compound & symmetry & case & method & γ_surf [J/m2] \\
\hline
MnP-type PtSi & - & (010)-oriented surface, 3.6 Å thick layer & GGA-PBE & 1.08 \\
AlSc2N3 & I4/mmm & (001) surface, 6.5 Å film & MACE-MPA-0 (machine-learned potential) & 1.07 \\
w-AlN & - & (10-10)-oriented surface, 10.8 Å thick layer & GGA-PBEsol & 2.31 \\
InGa2N3 & #8 & (010)-oriented surface, 15.0 Å thick layer & GGA-PBE & 1.40 \\
Ga2AlP3 & #156 & (11-20)-oriented surface, 5.8 Å thick layer & PET-OMAD-S (machine-learned potential) & 0.97 \\
tetragonal perovskite SrHfO3 & - & (100)-oriented surface, 11.4 Å thick layer & GGA-PBEsol & 1.30 \\
CuGaTe2 & #166 & (11-20)-oriented surface, 6.0 Å thick layer & PET-OMat-S (machine-learned potential) & 0.33 \\
In4GaBi5 & I-4m2 & (100) surface, 4.8 Å film & GGA-PBE & 0.22 \\